Computed values

Task: estimate the CHGNet 0.3.0 (machine-learned potential) result for InGaAl2N4 (space group I-4) ((001)-plane biaxial strain: +1.5%).
Answer: lowest zone-center optical phonon frequency (negative if imaginary) 157.1 cm-1

Task: estimate the DFT-PBEsol result for Ag2ZnSiS3Se (space group Cm) (same cell size and shape as Ag2CdSiS3Se).
Answer: lowest zone-center optical phonon frequency (negative if imaginary) 48.29 cm-1